| Formula | Space group | Functional | Energy relative to the Cmme order [meV/atom] |
|---|---|---|---|
| Ta4CoNi | F222 | EAM (force field) | 0.373 |